1. RbTlI2 (R3m, rhombohedral): r2SCAN (remark: without LO-TO splitting) highest-frequency Γ mode without LO–TO splitting 80 cm-1
2. AlB4P3As2 (R3m, rhombohedral), at 1.5 GPa: PBEsol lowest optical phonon frequency at Γ (imaginary shown as negative) 81.64 cm-1